Calculated properties

With PBE, we obtain for Pd₂CdHg₃Al₂ (space group Pm, #6) (remark: doubtful: it includes the strain energy of another functional's geometry) an enthalpy of mixing ΔH_mix from the Pm end members PdCd₂Al and PdHg₂Al of -10.89 meV atom⁻¹.